First-principles data

a-SiO₂ with OH coverage of 4.1 nm⁻², surface O atom (bonded to Si, and to Hf of the adsorbate; 0.6 Å below the adsorbate-free surface's top heavy atom; one of 2 alike) beside the adsorbed product of the step O-H* + O-Hf(NEt2)3* → (O)2Hf(NEt2)2* + HNEt2 (earlier: Hf(NEt2)4 binds at O-H and loses NEt2 as HNEt2), surface coverage 0.69 nm⁻² | r2SCAN ΔSCF on r2SCAN+rVV10 geometries (remark: its lab check passed, but had no case like this; one small patch, and a learned potential made the glass; the surface is metastable, as it has a lower form; the product may have lower forms) | core-level O 1s binding energy (from the vacuum level of the adsorbate-free surface, calibrated to one measured line) 536.48 eV | core-level O 1s binding-energy shift (relative to the substrate's own line) -1.72 eV | initial-state part of the O 1s shift (relative to the substrate's own line) -1.18 eV | final-state (screening) part of the O 1s shift (relative to the substrate's own line) -0.54 eV
hydroxylated α-Al₂O₃(0001) surface with 15.3 bridging OH groups per nm², surface O atom (bonded to H and 2 Al, and to Hf of the adsorbate; donating 2 H bonds to O; 0.2 Å above the adsorbate-free surface's top heavy atom) beside intact adsorbed Hf(OiPr)4, surface coverage 0.73 nm⁻² | HSE06 ΔSCF on r2SCAN+rVV10 geometries (remark: its lab check passed, but had no case like this) | core-level O 1s binding energy (from the vacuum level of the adsorbate-free surface, calibrated to one measured line) 535.96 eV | core-level O 1s binding-energy shift (relative to the substrate's own line) 1.81 eV
hydroxylated monoclinic HfO2(-111), with 2.3 terminal OH and 2.3 bridging OH per nm², surface O atom (bonded to H and Hf, and to C of the adsorbate; 0.3 Å above the adsorbate-free surface's top heavy atom) beside intact adsorbed acetone, coverage 0.76 per nm² | r2SCAN ΔSCF on r2SCAN+rVV10 geometries (remark: its lab check passed, but had no case like this; a bond of the surface opens) | core-level O 1s binding energy (from the vacuum level of the adsorbate-free surface, calibrated to one measured line) 538.12 eV | core-level O 1s binding-energy shift (relative to the substrate's own line) 2.91 eV | initial-state part of the O 1s shift (relative to the substrate's own line) 1.82 eV | final-state (screening) part of the O 1s shift (relative to the substrate's own line) 1.09 eV
bare (010) surface of NiSi (space group Pnma, b < a and b < c), O atom (bonded to C, and to Si of the surface) of intact adsorbed COS, surface coverage 0.89 nm⁻² | RPBE ΔSCF on r2SCAN+rVV10 geometries (remark: its lab check passed, but had no case like this; the thin slab distorts; the surface is metastable, as it has a lower form) | core-level O 1s binding energy (from the Fermi level, calibrated to one measured line) 531.75 eV
bare monoclinic ZrO2(-111), surface O atom (bonded to 3 Zr, and to Si of the adsorbate; 0.2 Å below the adsorbate-free surface's top heavy atom) beside reacted Si2Cl6 (split into Cl4Si2 (on O and Zr) and 2 × Cl (on Zr)), coverage 0.75 per nm² | PBEsol ΔSCF on r2SCAN+rVV10 geometries (remark: its lab check passed, but had no case like this; other products may be lower) | core-level O 1s binding energy (from the vacuum level of the adsorbate-free surface, calibrated to one measured line) 537.10 eV | core-level O 1s binding-energy shift (relative to the substrate's own line) 1.76 eV
pristine NiAl (110) facet, O atom (bonded to 2 H, and to Al of the surface) of intact adsorbed H2O, surface coverage 1.08 nm⁻² | PBEsol ΔSCF on r2SCAN+rVV10 geometries (remark: its lab check passed, but had no case like this) | core-level O 1s binding energy (from the Fermi level, calibrated to one measured line) 534.09 eV
adsorbate-free Mo(110), O atom (in C5MoO5; bonded to C, and to 2 Mo of the surface) of the adsorbed product of the step Mo(CO)6 → Mo(CO)5* + CO*, surface coverage 0.89 nm⁻² | PBEsol ΔSCF on r2SCAN+rVV10 geometries (remark: its lab check passed, but had no case like this; the product may have lower forms) | core-level O 1s binding energy (from the Fermi level, calibrated to one measured line) 531.48 eV
bare amorphous InGaZnO4, surface O atom (bonded to Ga, and to B of the adsorbate; 0.5 Å above the adsorbate-free surface's top heavy atom) beside reacted BCl3 (split into BCl2 (on O and Zn) and Cl (on Ga)), coverage 0.86 per nm² | PBEsol ΔSCF on r2SCAN+rVV10 geometries (remark: its lab check passed, but had no case like this; one small patch, and a learned potential made the glass; other products may be lower) | core-level O 1s binding energy (from the vacuum level of the adsorbate-free surface, calibrated to one measured line) 537.77 eV | core-level O 1s binding-energy shift (relative to the substrate's own line) 1.68 eV